Simulation summary

α-cristobalite SiO2(101) with 4.9 single silanols per nm², etch step (*O)3SiH + H2O(g) → (*O)3Si(OH) + H2(g) (H2O replacing H), 1.63 nm² cell / HSE06-D3(BJ)//r²SCAN+rVV10 with a CCSD(T) cluster correction (remark: r2SCAN+rVV10 missed its lab check on barriers) / activation energy from the adsorbed state: 2.15 eV / ΔE‡ measured from the separated reactants: 1.44 eV / backward barrier from the surface-bound products: 2.62 eV
clean Si(001)-(2×1) apart from the reaction site, reaction F* + H* → HF(g) (recombinative desorption) at neighbouring atoms of two dimers in one row (Si-F and Si-H), surface cell area 2.36 nm² / rev-vdW-DF2//r²SCAN+rVV10 (remark: r2SCAN+rVV10 missed its lab check on barriers) / reaction barrier: 2.45 eV / backward barrier from the adsorbed products: 0.07 eV / overall energy barrier including desorption (largest rise from any state to a later one): 2.52 eV
a-HfF$_{4}$, ligand transfer F* + SiHCl(CH3)2 → Cl* + SiHF(CH3)2, which hands Cl to a top Hf atom (originally bonded to 6 F), surface unit cell of 1.39 nm² / ωB97M-V//r²SCAN+rVV10 (remark: r2SCAN+rVV10 missed its lab check on barriers; one site of one small amorphous model) / activation energy from the adsorbed state: 0.64 eV / energy of the TS referenced to the separated reactants: -0.24 eV / backward barrier from the adsorbed product state: 0.86 eV / overall barrier including desorption (largest rise from any state to a later one): 0.90 eV
hydroxylated anatase TiO$_{2}$(001) (4.7 terminal OH nm⁻²), reaction O-H* + TiCl4 → O-TiCl3* + HCl (first ligand exchange), surface cell area 1.28 nm² / RPBE//r²SCAN+rVV10 (remark: r2SCAN+rVV10 missed its lab check on barriers; a more strongly bound state lies off this path; other bonds change too) / activation energy from the adsorbed state: 0.15 eV / overall energy barrier including desorption (largest rise from any state to a later one): 0.36 eV
chlorinated m-HfO$_{2}$($\bar{1}$11) with 9.2 Cl/nm², ligand transfer Cl* + CH3COOH → CH3COO* + HCl, which hands CH3COO to a top Hf atom (originally bonded to 4 O and 3 Cl), surface unit cell of 1.31 nm² / RPBE//r²SCAN+rVV10 (remark: r2SCAN+rVV10 missed its lab check on barriers; includes the strain of a crowded layer) / activation energy from the adsorbed state: 0.83 eV / energy of the TS referenced to the separated reactants: 1.17 eV / overall barrier including desorption (largest rise from any state to a later one): 1.17 eV
GaN (0001) face covered with adsorbed hydrogen, reaction GaH(g) + H* → GaH2* (insertion in a surface bond) at a surface Ga atom, H adatoms at 0.75 per surface atom, 1.05 nm² cell / r²SCAN+rVV10 (remark: not checked against measurements) / activation energy from the adsorbed state: 1.61 eV / apparent barrier referenced to separated reactants: -0.99 eV / ΔE‡_rev: 1.53 eV
Ge(100)(2×1) with two H atoms per dimer (one on each Ge), etch step (*Ge)2(*GeH)GeF + HF(g) + H2O(g) → (*Ge)2GeF2 + *GeH2 + H2O(g) (HF breaking the Ge-Ge dimer bond, with H2O as the proton's relay), 1.28 nm² supercell / HSE06-D3(BJ)//r²SCAN+rVV10 with a ωB97M-V cluster correction (remark: r2SCAN+rVV10 missed its lab check on barriers) / activation energy from the adsorbed state: 1.38 eV / ΔE‡ measured from the separated reactants: 0.52 eV / backward barrier from the surface-bound products: 1.49 eV
clean Ru(0001) surface, reaction HfCp(NMe2)3 → C11H22HfN3* + H* (by C-H scission; HfCp(NMe2)3 = (cyclopentadienyl)tris(dimethylamido)hafnium), 1.01 nm² surface unit cell / RPBE//r²SCAN+rVV10 (remark: r2SCAN+rVV10 missed its lab check on barriers; crowded by its periodic images) / activation barrier from the adsorbed state: 0.48 eV / transition-state energy referenced to the reactants at infinite separation: 1.50 eV
clean NiAl(110), reaction Mo(CO)6 → Mo(CO)5* + CO*, 0.92 nm² surface unit cell / RPBE//r²SCAN+rVV10 (remark: r2SCAN+rVV10 missed its lab check on barriers) / activation barrier from the adsorbed state: -0.04 eV / transition-state energy referenced to the reactants at infinite separation: 1.40 eV
SiC (4H polytype, (0001) surface, each top Si singly F-terminated), etch step (*C)3SiF + HF(g) → (*C)2SiF2 + *CH (HF breaking the Si-C back bond), 0.98 nm² supercell / HSE06-D3(BJ)//r²SCAN+rVV10 (remark: r2SCAN+rVV10 missed its lab check on barriers; on the hexagonally stacked one of this polytype's two terraces) / activation energy from the adsorbed state: 2.76 eV / ΔE‡ measured from the separated reactants: 2.67 eV / backward activation energy E$_{a}$,b: 1.29 eV
bare TiN(100), reaction [C2H5O]* + MoCl5 → Cl* + [C2H5O]MoCl4 at a full inhibitor layer of ethanol (bound by EtOH → C2H5O* + ½ H2; 6.7 per nm²), 1.78 nm² cell / rev-vdW-DF2//r²SCAN+rVV10 (remark: not checked against measurements; from a constrained structure, not a true saddle; the adsorbed precursor is ionized, so this holds only at about one per cell) / activation barrier from the adsorbed state: 2.21 eV
clean W(110) surface, reaction Si(OH)(OtBu)3 → Si(OH)(OtBu)2* + OtBu* (Si(OH)(OtBu)3 = tris(tert-butoxy)(hydroxy)silane), 1.13 nm² surface unit cell / rev-vdW-DF2//r²SCAN+rVV10 (remark: r2SCAN+rVV10 missed its lab check on barriers; crowded by its periodic images; the adsorbed molecule has a nearly broken bond) / activation barrier from the adsorbed state: 0.08 eV
clean Si(001)-2×1, with one P atom just under the site, reaction PH3(g) → PH2* + H* (dissociative adsorption) at the two atoms of one dimer (bare Si and bare Si), 2.36 nm² cell / RPBE//r²SCAN+rVV10 (remark: r2SCAN+rVV10 missed its lab check on barriers; the adsorbed state is at another site) / activation energy from the adsorbed state: 0.70 eV
otherwise H-terminated Si(001)-(2×1), reaction SiH2Cl2(g) → SiH2Cl* + Cl* (dissociative adsorption; SiH2Cl goes to the Si atom and Cl to the Ga atom) at the two atoms of one dimer (bare Si and bare Ga), surface cell area 2.36 nm² / rev-vdW-DF2//r²SCAN+rVV10 (remark: r2SCAN+rVV10 missed its lab check on barriers) / activation energy from the adsorbed state: 0.38 eV / apparent barrier referenced to separated reactants: -0.05 eV / ΔE‡_rev: 1.05 eV / max(E$_{j}$ − E$_{i}$) over all states i and later states j of the reaction path: 0.38 eV
5-coordinate surface site on α-AlF$_{3}$(01$\bar{1}$2), ligand transfer F* + SnCl4 → Cl* + SnFCl3, which hands Cl to a top Al atom (originally bonded to 5 F), surface unit cell of 1.92 nm² / r²SCAN+rVV10 (remark: this method missed its lab check on barriers; no saddle was found; the ligand ends on another atom) / activation energy from the adsorbed state: 2.17 eV
clean Cu(111) surface, reaction Hacac → C5H7O2* + H* (by C-H scission; Hacac = acetylacetone (enol)), 0.88 nm² surface unit cell / RPBE//r²SCAN+rVV10 (remark: r2SCAN+rVV10 missed its lab check on barriers) / activation barrier from the adsorbed state: 1.58 eV / transition-state energy referenced to the reactants at infinite separation: 2.17 eV
amorphous Al$_{2}$O$_{3}$ with 7.2 OH/nm², reaction O-H* + EtI → O-C2H5* + HI (EtI = iodoethane), 1.11 nm² surface unit cell / ωB97M-V//r²SCAN+rVV10 (remark: r2SCAN+rVV10 missed its lab check on barriers; one patch of a glass that a learned potential made; other bonds change too; the slab has a lower form) / activation barrier from the adsorbed state: 0.98 eV / transition-state energy referenced to the reactants at infinite separation: 0.27 eV / largest on-path barrier, referenced to a local minimum along the path: 1.23 eV
amorphous SiBCN (hydrogen content 8 at.%, cell composition Si$_{28}$B$_{24}$N$_{54}$C$_{8}$H$_{10}$), reaction Si-C + NH3 → Si-NH2 + H-C of one molecule with one Si-C bond, bond with min. E$_{TS}$ among those tested / PBE0-D3(BJ) on r²SCAN+rVV10 geometries (remark: barely checked against measurements; the glass is a bond-switching model; this glass's gap and easiest reactions may be those of defects; probably about 0.2 eV too low, to judge by coupled cluster on molecules; the attacked bond doesn't fully break) / transition-state energy above the molecule's lowest state beside the bond: 1.43 eV
clean Si$_{0.75}$Ge$_{0.25}$(001)-(2×1) strained to Si (−1.0%), reaction AsH3(g) → AsH2* + H* (dissociative adsorption) at the two atoms of one dimer (bare Si and bare Si), surface cell area 2.36 nm² / HSE06-D3(BJ)//r²SCAN+rVV10 (remark: r2SCAN+rVV10 missed its lab check on barriers; one random arrangement of the alloy) / activation energy from the adsorbed state: 0.71 eV / apparent barrier referenced to separated reactants: -0.48 eV / ΔE‡_rev: 2.04 eV
β-phase Si$_{3}$N$_{4}$(0001) with mixed surface termination, 6.0 NH$_{2}$ plus 6.0 NH per nm², etch step (*N)2(*NH)Si(NH2) + H2O(g) → (*N)(*NH)Si(NH2)(OH) + *NH (H2O breaking the Si-N back bond (to *N)), surface unit cell of 1.50 nm² / HSE06-D3(BJ)//r²SCAN+rVV10 (remark: r2SCAN+rVV10 missed its lab check on barriers; the saddle may be that of another motion) / activation energy from the adsorbed state: 2.29 eV / energy of the TS referenced to the separated reactants: 1.85 eV / activation barrier in the reverse direction: 0.84 eV
F-terminated Si$_{0.5}$Ge$_{0.5}$(100)-(2×1) surface with one F per dimer atom, etch step (*Si)GeF3 + HF(g) → *SiH + GeF4(g) (HF breaking the last Ge-Si back bond; once the site has reacted with 2 F2), initial first coordination shell of one Ge: F at 1.70, 1.74, 1.75 Å and Si at 2.38 Å, in-plane cell area 1.22 nm² / ωB97M-V//r²SCAN+rVV10 (remark: r2SCAN+rVV10 missed its lab check on barriers; one random arrangement of the alloy) / activation energy from the adsorbed state: 2.35 eV / energy of the TS referenced to the separated reactants: 2.01 eV / backward barrier from the adsorbed product state: 2.46 eV / overall barrier including desorption (largest rise from any state to a later one): 2.35 eV
clean Co(0001) surface, reaction AlMe2(OiPr) → AlCH3* + CH3* + C3H7O* (in which further bonds part too; AlMe2(OiPr) = isopropoxodimethylaluminium), 0.84 nm² surface unit cell / RPBE//r²SCAN+rVV10 (remark: r2SCAN+rVV10 missed its lab check on barriers; a higher saddle may lie on the way; a lower path may exist; other bonds change too) / activation barrier from the adsorbed state: 1.00 eV / transition-state energy referenced to the reactants at infinite separation: 0.97 eV / largest on-path barrier, referenced to a local minimum along the path: 1.03 eV
clean Si(001)-(2×1) surface with Sb as the topmost atomic layer, reaction Sn (adatom) + Sb (top layer) → Sn (top layer) + Sb (adatom) (an adatom's exchange into the top layer), surface cell area 2.36 nm² / r²SCAN+rVV10 (remark: not checked against measurements; a spin crossing wasn't calculated; the path was followed in a higher electronic state) / reaction barrier: 1.08 eV / ΔE‡_rev: 0.49 eV
Mo(110) clean surface, reaction ZnEt2 → ZnEt* + Et* (dissociative adsorption), surface cell area 1.12 nm² / rev-vdW-DF2//r²SCAN+rVV10 (remark: r2SCAN+rVV10 missed its lab check on barriers; the saddle may be that of another motion) / activation energy from the adsorbed state: 0.01 eV / apparent barrier referenced to separated reactants: -1.66 eV / ΔE‡_rev: 0.79 eV / max(E$_{j}$ − E$_{i}$) over all states i and later states j of the reaction path: 0.01 eV
borophosphosilicate glass with three B and two P to 14 Si (modelled as Si28B6P4O75), reaction P-O + NH3 → P-NH2 + H-O of one molecule with one P-O bond, at one 1.56 Å bond picked for a low transition state, with the attacked P bonded to 4 O, and the leaving O to 1 B and 1 P at an angle of 110° to the bond / rev-vdW-DF2 on r²SCAN+rVV10 geometries (remark: barely checked against measurements; the glass is a bond-switching model; other bonds change too; probably about 0.2 eV too low, to judge by coupled cluster on molecules; the highest of 2 saddles) / transition-state energy above the molecule's lowest state beside the bond: 1.26 eV
InGaZnO$_{4}$ (amorphous), reaction Ga-O + H2 → Ga-H + H-O of one molecule with one Ga-O bond, at one 1.89 Å bond of the attacked GaO5 unit, selected for low transition-state energy, the leaving O bound to 2 Ga and 1 Zn at 96° and 149° from the bond / rev-vdW-DF2 on r²SCAN+rVV10 geometries (remark: barely checked against measurements; a learned potential made the glass; other bonds change too; probably about 0.2 eV too low, to judge by coupled cluster on molecules; the search is unsure in glasses with a metal; reducing the cations instead may be far more favourable; includes the molecule's move from another atom, where it may react more easily; the attacked bond doesn't fully break) / transition-state energy above the molecule's lowest state beside the bond: 0.10 eV